crystal; symmetry; method; mean distance from the Mg site to its 2 nearest neighbours [Å]
Cd₅MgTe₆; C2/m; DFT (r2SCAN); 2.998